Computed values

When unstrained LaRh3 (CeNi3 type, P63/mmc) is measured, the band gap is 0 eV (a metal, no gap). intermetallic LaRh3 (space group R-3m, #166) (+2% uniaxial strain along [11-20], other dimensions held) was studied in GGA-PBEsol, where its theoretical electronic band gap equals 0.00 eV.
Within rev-vdW-DF2, ordered WGe0.2Si1.8 (space group Fmm2, #42) (-2.4% uniaxial strain along [010]) is found to have a theoretical electronic band gap of 0.00 eV.
Al2SbBi (space group R3m) was studied in r²SCAN, where its theoretical electronic band gap equals 0.79 eV.
Within HSE, the lead zirconium titanium oxide Pb2ZrTiO6 (space group P4mm, #99) is found to have a theoretical electronic band gap of 3.07 eV.
Within GGA-PBE, Cu4ClI3 (space group Cm) (+5.4% shear strain between [001] and [010]) is found to have a theoretical electronic band gap of 0.64 eV.
Within GW (G0W0 from PBE), the magnesium cadmium tin oxide MgCdSn2O6 (space group R3, #146) is found to have a theoretical electronic band gap of 2.93 eV.
Within AM05, the barium titanium niobium oxide Ba2TiNbO6 (space group P4/mmm, #123) (at 2.5 GPa) is found to have a theoretical electronic band gap of 0.00 eV.
Within GGA-PBEsol, an atomically thin sheet of SnSiSSe3 is found to have a theoretical electronic band gap of 0.15 eV.
Within GGA-PBEsol, ordered Hf0.25Zr0.75O2 (space group P-4m2, #115) (+0.5% biaxial strain in the (001) plane) is found to have a theoretical electronic band gap of 3.97 eV.
the indium gallium aluminum phosphide InGaAlP3 (space group Imm2, #44) (+3% biaxial strain in the (001) plane) was studied in GLLB-SC, where its theoretical electronic band gap equals 2.06 eV.
Within GGA-PBEsol, parascandolaite (KMgF3) (+2% biaxial strain in the (001) plane) is found to have a theoretical electronic band gap of 6.95 eV.
GaBP2 (space group P-4m2, #115) was studied in HSE, where its theoretical electronic band gap equals 1.09 eV.
Within PBEsol+D3(BJ), MgHg3Ge2Se8 (space group C2, #5) (+1.6% biaxial strain in the (001) plane) is found to have a theoretical electronic band gap of 0.36 eV.
Within HSE06@PBE, γ-Ge3N4 (space group Fd-3m) (+1.5% uniaxial strain along [001]) is found to have a theoretical electronic band gap of 3.20 eV.
Within LAK, AlB2N3 (space group Fmm2, #42) is found to have a theoretical electronic band gap of 3.62 eV.
Within HSE06@PBE, the lithium strontium rhenium oxide LiSr2ReO6 (space group P4/mmm, #123) (P4/mmm order with 67% unlike pairs) is found to have a theoretical electronic band gap of 1.64 eV.